First-principles data

Formula & Symmetry & Case & Theory & Remark & Result & experimental value \\
\hline
tetragonal TiTaNiAl$_5$ & P4/mmm, #123 & - & r2SCAN meta-GGA & - & bulk modulus 134 GPa & - \\
tetragonal MgPb$_4$SSe$_4$ & I4/m, #87 & +1% biaxial strain in the (001) plane, other dimensions held & GLLB-SC & - & theoretical electronic band gap 1.76 eV & - \\
CsCrTe2 & R3m & at 0.5 GPa & MGGAC & - & magnetic moment per atom 0.75 Bohr magnetons per atom & - \\
cubic AuSbAs & P2$_1$3, #198 & at 2 GPa & HSE06 hybrid DFT & - & N(E) within ~0.4 eV of E$_F$ 0.334 states/eV per atom & - \\
monoclinic Al$_3$B$_5$N$_6$Sb$_2$ & Pm, #6 & - & optPBE-vdW & doubtful: it includes the strain energy of another functional's geometry & ΔE$_f$ -0.31 eV/atom & - \\
C3H9ClSi & P21/m & - & DFT-LDA & - & theoretical electronic band gap 5.50 eV & - \\
rhombohedral krypton (Kr) & R-3m, #166 & - & HSE06+D3 & - & cell volume per atom 55.7 Å³/atom & - \\
FeCu12In3 & P4/mmm & +4.5% uniaxial strain along [100] & r2SCAN meta-GGA & doubtful & energy relative to the unstrained structure 3.033 meV atom⁻¹ & - \\
trigonal Zr$_4$S$_2$Se$_5$Te & P3m1, #156 & -1% biaxial strain in the (0001) plane & rev-vdW-DF2 & - & cell volume per atom 24.6 Å³/atom & - \\
monoclinic C$_5$FeO$_5$ & C2/c, #15 & at 1.5 GPa & HSE06+D3 & - & theoretical lowest direct band-gap energy E$_{dir}$ 4.841 eV & - \\
triclinic C$_{12}$H$_8$Br$_2$CuN$_4$ & P-1, #2 & - & N12 & - & largest single-site spin moment (m$_{max}$) 0.441 μ_B & - \\
15R-ZnS & R3m & +1.5% shear strain between [1-100] and [11-20] & r2SCAN meta-GGA & - & theoretical electronic band gap 2.74 eV & unstrained ZnS (phase not stated): band gap 3.7 eV (bulk) \\
orthorhombic cadmium diphosphide (CdP$_2$) & Pna2$_1$, #33 & +1% biaxial strain in the (100) plane & HSE06 hybrid DFT & - & theoretical electronic band gap 2.15 eV & unstrained CdP2 (phase not stated): band gap 1.93 eV (approximate) \\
monoclinic C$_4$H$_4$Cl$_2$HgN$_2$O & P2$_1$/c, #14 & at 6 GPa & SCAN+rVV10 & - & conduction-band effective mass 1.38 m_e & - \\
trigonal Ir$_2$Rh$_3$Ag & P3m1, #156 & +0.75% uniaxial strain along [0001] & DFT (PBEsol) & - & N(E) within ~0.2 eV of E$_F$ 1.234 states/eV per atom; energy relative to the unstrained structure 0.783 meV atom⁻¹; uniaxial stress (tension positive) 2.371 GPa & - \\
Cd5SSeTe3 & R3m & +1.5% biaxial strain in the (0001) plane & r2SCAN meta-GGA & - & cell volume per atom 32.4 Å³/atom & - \\
triclinic Cu$_2$HgSnS$_2$Se$_2$ & P1, #1 & at 4 GPa & r2SCAN meta-GGA & - & 589 nm reflectivity 29.00 %; RI at 589 nm 3.039; Im(ñ) at 589 nm 0.897; RI at 193 nm 2.079; Im(ñ) at 193 nm 1.659 & - \\
zinc indium selenide (ZnIn$_2$Se$_4$) & - & 2D form & HSE06+D3(BJ) & - & theoretical electronic band gap 0.00 eV & - \\
hexagonal TaNi$_7$ & P-6m2, #187 & - & r2SCAN meta-GGA & without LO-TO splitting & highest optical phonon frequency at Γ 292 cm⁻¹ & - \\
orthorhombic calcium scandate (CaSc$_2$O$_4$) & Pnma, #62 & +4.5% uniaxial strain along [010] & DFT-LDA & - & theoretical electronic band gap 3.31 eV & - \\
monoclinic Mg$_6$Te$_5$Se & C2/m, #12 & -3.6% uniaxial strain along [010] & WC & - & theoretical lowest direct band-gap energy E$_{dir}$ 0.773 eV & - \\
rhombohedral Mg$_3$ZnV$_2$O$_8$ & R-3m, #166 & -1.2% uniaxial strain along [0001] & DFT (PBEsol) & - & cell volume per atom 10.3 Å³/atom & - \\
hexagonal FeCoSn & P6$_3$/mmc, #194 & - & r2SCAN meta-GGA & - & N(E) within ~0.2 eV of E$_F$ 0.748 states/eV per atom; electron spin polarization in an energy window around E$_F$ -64.85 %; largest single-site spin moment (m$_{max}$) 2.907 μ_B & - \\
GdSc2ZnN & P4/mmm & at 5 GPa & DFT (PBEsol) & - & relative volume variation -4.460 % & - \\